Within r²SCAN, Y$_{6}$PSe$_{5}$ (C2/m) is found to have a wavelength (dip in reflectance) of 440 nm and a reflectance (dip in reflectance) of 10 %.
GaPt$_{2}$Y (P6$_{3}$/mmc) was studied in r²SCAN, where its wavelength (dip in reflectance) equals 410 nm and its reflectance (dip in reflectance) equals 38 %.